Simulation summary

Formula  Symmetry  Case  Functional  Remark  Result  lab value
TaNbC  #156  V_C⁰, 27-atom cell, from the pure elements  r2SCAN  -  formation energy 3.2 eV  -
MoWSe4  #164  vanadium-for-W substitution, 1 in 6  PBE+D3(BJ)  -  lattice constant a 3.284 Å; lattice constant c 25.33 Å; mean distance from the doped site to its 6 nearest neighbours 2.482 Å; change in volume per atom -0.527 %  -
CoNiCu  #156  (11-20) facet, 4.9 Å film  PBEsol  -  density of states within about 0.2 eV of the Fermi level 1.142 states/eV per atom; spin polarisation near the Fermi level -68.37 %; largest spin moment on one atom 1.916 μB  -
In4GaAlAs6  P3m1  Sn substituting for In (site 3 of 4), 1 in 12  rSCAN  doubtful: it includes the strain energy of another functional's geometry  substitution energy 1.1 eV  -
Sb4S3Te3  #12  -  PBE  -  lattice constant a 20.97 Å; lattice constant b 4.134 Å; lattice constant c 7.154 Å; density 5.194 g/cm³; mean distance to the nearest neighbour 2.817 Å; β of the conventional cell 95.19 °  -
VTaNbC3  #156  Zr_Nb, 1 in 4  PBEsol  doubtful: the cells may differ in a second way, such as a distortion that only some of them made, so their differences needn't come from the stated change  substitution energy -0.6 eV  -
Ga2NP  #156  P_N⁰, under -4.5% of biaxial strain in the (0001) plane, 36-atom cell, from the pure elements  PBE  -  formation energy 0.3 eV  -
CdHgSeTe  #160  (11-20) facet, 4.5 Å film  AM05  -  surface energy 0.2 J/m2  -
Ni2GeSi  #31  (100) facet, 10.2 Å film  PBEsol  -  work function 4.8 eV  -
SrCu2O3  #59  (100) facet, 6.0 Å film  PBE  -  work function 4.0 eV  -
aluminium nitride (AlN)  -  (10-10) facet, 13.6 Å film  PBE+rVV10L  -  ionization energy 5.7 eV  AlN (P63mc): ionisation energy = 9.5 eV (air-exposed epitaxial film, unchanged after sputter and anneal, synchrotron ARUPS)
zirconium diphosphide (ZrP2)  #62  (010) facet, 5.3 Å film  r²SCAN+rVV10  doubtful: it includes the strain energy of another functional's geometry  surface energy 1.4 J/m2  -